Computed values

* monoclinic VNiGe (P2$_{1}$/m, no. 11), (010) slab, 8.1 Å film: DFT-r2SCAN nearest-neighbor distance averaged over all atoms 2.357 angstrom, slab thickness d between the centres of the outermost atoms 6.319 angstrom, minimum atomic pair distance r$_{min}$ 2.328 angstrom
* ZrTi3N4 (I4/mmm), (100) surface, 6.5 Å film: DFT-r2SCAN nearest-neighbor distance averaged over all atoms 2.078 angstrom, slab thickness d between the centres of the outermost atoms 4.533 angstrom, minimum atomic pair distance r$_{min}$ 2.005 angstrom
* RbIF, film, in (101) orientation,, about 8 Å thick (on the ordered crystal's own axes), with Cs for the outermost Rb: DFT-PBEsol nearest-neighbor distance averaged over all atoms 2.596 angstrom, vertical height h between the lowest and highest atoms 6.526 angstrom, nearest-neighbour separation between a substitutional atom and the host film 2.689 angstrom
* tetragonal Hf$_{4}$SiP (P4/mcc, no. 124), (101) slab, 4.0 Å film: DFT-r2SCAN nearest-neighbor distance averaged over all atoms 2.671 angstrom, slab thickness d between the centres of the outermost atoms 2.646 angstrom, minimum atomic pair distance r$_{min}$ 2.599 angstrom
* ZrO$_{2}$, film, in (110) orientation,, about 7 Å thick, with Se for the outermost O: DFT-PBEsol nearest-neighbor distance averaged over all atoms 2.177 angstrom, vertical height h between the lowest and highest atoms 8.301 angstrom, nearest-neighbour separation between a substitutional atom and the host film 2.578 angstrom
* tetragonal K$_{2}$CdGeSe$_{4}$ (I$\bar{4}$, no. 82), (100) slab, 3.8 Å film: DFT-HSE06 nearest-neighbor distance averaged over all atoms 2.675 angstrom, slab thickness d between the centres of the outermost atoms 2.164 angstrom, minimum atomic pair distance r$_{min}$ 2.412 angstrom
* rhombohedral KClF$_{6}$ (R$\bar{3}$, no. 148), (11$\bar{2}$0) slab, 7.5 Å film: DFT-r2SCAN nearest-neighbor distance averaged over all atoms 1.898 angstrom, slab thickness d between the centres of the outermost atoms 6.766 angstrom, minimum atomic pair distance r$_{min}$ 1.718 angstrom
* monoclinic FrPbSb (C2/m, no. 12), (110) slab, 8.6 Å film: DFT-r2SCAN nearest-neighbor distance averaged over all atoms 3.252 angstrom, slab thickness d between the centres of the outermost atoms 7.404 angstrom, minimum atomic pair distance r$_{min}$ 2.848 angstrom
* monoclinic Sr$_{2}$Au$_{3}$Ag (Cm, no. 8), (010) slab, 4.7 Å film: DFT-r2SCAN nearest-neighbor distance averaged over all atoms 2.921 angstrom, slab thickness d between the centres of the outermost atoms 2.950 angstrom, minimum atomic pair distance r$_{min}$ 2.808 angstrom
* orthorhombic Pd$_{2}$In (Pnma, no. 62), (010) slab, 4.2 Å film: DFT-r2SCAN (remark: doubtful: the cells may differ in a second way, such as a distortion that only some of them made, so their differences needn't come from the stated change) nearest-neighbor distance averaged over all atoms 2.706 angstrom, slab thickness d between the centres of the outermost atoms 2.519 angstrom, minimum atomic pair distance r$_{min}$ 2.676 angstrom
* Sr2AlGeP (P21/m), (010) surface, 8.5 Å film: DFT-HSE06 nearest-neighbor distance averaged over all atoms 2.636 angstrom, slab thickness d between the centres of the outermost atoms 6.295 angstrom, minimum atomic pair distance r$_{min}$ 2.313 angstrom
* γ-PdCl2 (P21/c), sheet, 4 layers: rVV10 nearest-neighbor distance averaged over all atoms 2.350 angstrom, vertical height h between the lowest and highest atoms 18.40 angstrom, mean interlayer distance 5.221 angstrom